Calculated properties

ωB97M-V//r2SCAN+rVV10 gives HfCl4 adsorbed on a full inhibitor layer of aniline (bound by aniline + NH2* → C6H6N* + NH3; 3.8 per nm²) on aminated m-HfO2(001) (3.8 μ-NH2 and 3.8 μ-OH per nm²) (surface cell area 1.06 nm²) (remark: not checked against measurements; the slab has a lower form) a molecular E_ads, negative for exothermic adsorption of -1.24 eV.